{"formula": "C2Cl4N3P", "sg": "Cmcm", "case": "+1% biaxial strain in the (001) plane", "xc": "rVV10", "harmonic mean of the directional hole effective masses [m_0]": 1.819, "E(ε) − E(0) [meV per atom]": 0.473, "mean biaxial stress (tension positive) [GPa]": 0.381}